First-principles data

| crystal | symmetry | system | functional | remark | result |
|---|---|---|---|---|---|
| monoclinic HfO2 | P21/c | Ca on Hf's site next to interstitial F, charge -3, atom: F with 2 Hf at 2.20 to 2.21 Å, 7 O at 2.35 to 2.73 Å and 1 Ca at 2.47 Å, part of the defect | PBEsol ΔSCF on r²SCAN geometries | such values missed their lab check, which had only other elements | core-level F 1s binding-energy shift (relative to F on O's site at charge +1) -2.45 eV |
| adsorbate-free W(110) | - | F atom (bonded to 3 W of the surface; one of 2 alike) of reacted ClF3 (split into Cl (on W) and 3 × F (on W)), 0.88 nm⁻² coverage | r²SCAN ΔSCF on r²SCAN+rVV10 geometries | not checked against measurements; other products may be lower | core-level F 1s binding-energy shift (relative to F bonded to Cl in gaseous ClF3, a mean over 3 such atoms, after adding the adsorbate-free surface's work function) -3.45 eV; initial-state part of the F 1s shift (relative to F bonded to Cl in gaseous ClF3, a mean over 3 such atoms, after adding the adsorbate-free surface's work function) -0.18 eV; final-state (screening) part of the F 1s shift (relative to F bonded to Cl in gaseous ClF3, a mean over 3 such atoms, after adding the adsorbate-free surface's work function) -3.27 eV |
| clean amorphous Al₂O₃ | - | F atom (in CF; bonded to C) of reacted CF2 (split into CF (on Al and O) and F (on Al)), 0.90 nm⁻² coverage | PBEsol ΔSCF on r²SCAN+rVV10 geometries | not checked against measurements; one small patch, and a learned potential made the glass; other products may be lower | core-level F 1s binding-energy shift (relative to F bonded to C in gaseous CF2) -2.25 eV |
| adsorbate-free Ir(111) | - | F atom (in F5W; bonded to W; F-W 1.83 Å; one of 2 alike) of the adsorbed product of the step WF6 → WF5* + F*, 0.98 nm⁻² coverage | PBEsol ΔSCF on r²SCAN+rVV10 geometries | not checked against measurements; the product may have lower forms | core-level F 1s binding-energy shift (relative to F bonded to W in gaseous WF6, after adding the adsorbate-free surface's work function) -3.22 eV |
| bare Mo(110) | - | F atom (bonded to Ta, and to 2 Mo of the surface) of intact adsorbed TaF5, coverage 0.89 per nm² | PBEsol ΔSCF on r²SCAN+rVV10 geometries | not checked against measurements; partly dissociated, with a bond stretched by over 18% | core-level F 1s binding-energy shift (relative to F bonded to Ta in gaseous TaF5, a mean over 5 such atoms, after adding the adsorbate-free surface's work function) -3.82 eV |